Simulation summary

Compound & Space group & Functional & Remark & Bulk-to-shear modulus ratio & Longitudinal sound velocity [km/s] & Transverse wave speed c$_{T}$ [km/s] & Average speed of sound [km/s] & Debye temperature [K] & κ$_{L}$,min [W/mK] \\
\hline
MnFe$_{3}$Rh$_{12}$ & P4/mmm, tetragonal & r2SCAN & metallic, and in good metals electrons carry most of the heat & 2.04 & 5.91 & 3.22 & 3.59 & 448 & 1.2 \\
SrCaZn$_{2}$Ga$_{2}$ & P$\bar{3}$m1, trigonal & r2SCAN & metallic, and in good metals electrons carry most of the heat & 1.26 & 4.53 & 2.81 & 3.10 & 327 & 0.71 \\
La$_{2}$Ti$_{2}$O$_{7}$ (lanthanum dititanate) & P2$_{1}$, monoclinic & r2SCAN & - & 2.09 & 6.41 & 3.47 & 3.87 & 493 & 1.4 \\
Rh$_{4}$IrIn$_{5}$ & P4/mmm, tetragonal & r2SCAN & metallic, and in good metals electrons carry most of the heat & 2.61 & 4.75 & 2.39 & 2.69 & 314 & 0.82 \\
Ba2Rh2Zn3 & C2/m & r2SCAN & metallic, and in good metals electrons carry most of the heat & 2.70 & 3.55 & 1.77 & 1.98 & 209 & 0.49 \\
HfTiNb6 & Cmmm & r2SCAN & metallic, and in good metals electrons carry most of the heat & 5.04 & 4.65 & 1.84 & 2.09 & 236 & 0.67 \\
Fe$_{4}$ZnGaC$_{2}$ & P$\bar{6}$m2, hexagonal & r2SCAN & metallic, and in good metals electrons carry most of the heat & 1.79 & 6.57 & 3.72 & 4.13 & 562 & 1.6 \\
Mg$_{6}$Se$_{5}$S & C2/m, monoclinic & r2SCAN & - & 1.42 & 5.77 & 3.48 & 3.85 & 422 & 0.96 \\